Computed values

At the r2SCAN+rVV10 level, ZrRh3(110) (Pm-3m)/AlGaN2(100) (Pmc21) [wurtzite (11-20)] shows a shortest nearest-neighbor distance across the interface of 2.01 Å and an interface dipole (ID) of -0.240 eV.

At the r2SCAN+rVV10 level, tin monoxide (001) (P4/nmm)/selenium(10-10) (P3121) shows an ideal work of separation (W_sep) of 0.230 J/m^2, a shortest nearest-neighbor distance across the interface of 3.35 Å and an interface dipole (ID) of -0.125 eV.

According to DFT (r2SCAN), an a-LaTaO4/gallium nitride gate stack (remark: a learned potential made the glass) has a volumetric mass density of the gate dielectric of 6.99 g/cc and an electronic dielectric constant of the gate insulator of 4.05.

According to r2SCAN+rVV10, gallium(111) (Cmce)/indium arsenide (110) (F-43m) has a shortest nearest-neighbor distance across the interface of 2.43 Å and an interface dipole (ID) of -0.359 eV.

At the r2SCAN with HSE06 band edges level, Hf3Si2 on a cadmium selenide (10-10) substrate (remark: this method failed a lab check: a barrier's change between two contacts on one III–V crystal; this method failed a lab check: a barrier's change between two nitrides or other such compounds on Si or Ge) shows an n-type SBH of -0.0785 eV and a p-type SBH of 1.49 eV.

At the r2SCAN+rVV10 with HSE06 band edges level, R-3m NiCl2(0001) on Fd-3m ZnGa2O4(111) shows a valence band step from the substrate to the film of -1.80 eV and a conduction band step from the substrate to the film of -1.98 eV.

At the r2SCAN+rVV10 with HSE06 band edges level, C2/m TaAs2(20-1) on P4/nmm LiOH(001) (remark: this method failed a lab check: a barrier's change between two metals on one substrate) shows an n-type SBH of 2.89 eV and a p-type SBH of 3.30 eV.

According to HSE06 with r2SCAN's spin-orbit shift, a phosphorene/In2Se3-tet heterobilayer has a calculated Eg(bottom layer) of 1.50 eV and a calculated Eg(top layer) of 1.55 eV.